Pb₂TlNbO₆ (space group #38) by HSE06@PBE -> calculated min. direct gap 2.820 eV